Simulation summary

AlNiMnSi in F$\bar{4}$3m by PBE -> DOS near E$_{F}$ (about ±0.4 eV) 0.543 states/eV per atom, spin polarisation near the Fermi level 18.83 %, largest local spin magnetic moment μ$_{spin}$ 0.263 Bohr magnetons
willemite-II Si$_{3}$N$_{4}$, C atom occupying a N lattice site, site fraction 1/16 by PBEsol -> substitution energy 3.31 eV
Al$_{2}$InScN$_{4}$ in P3m1 by r2SCAN -> calculated band gap 1.98 eV
AlOF in Pmmn, sheet, 1 layer by r2SCAN+D4 -> CBM depth below vacuum 1.70 eV
AgCu in P4/nmm, (001) surface, 14.3 Å film by EAM (force field) -> specific surface energy 0.94 J m-2
HfZrO4 in P21/m, (010) surface, 7.1 Å film by PBE -> valence band maximum below the vacuum level 5.93 eV
W$_{2}$Nb in I4/mmm by PBE -> DOS near E$_{F}$ (about ±0.2 eV) 0.395 states/eV per atom, ⟨v$_{F}$⟩ 7.984 10⁵ m/s
Bi$_{2}$Se$_{2}$Te, freestanding sheet by PBEsol -> CBM depth below vacuum 4.90 eV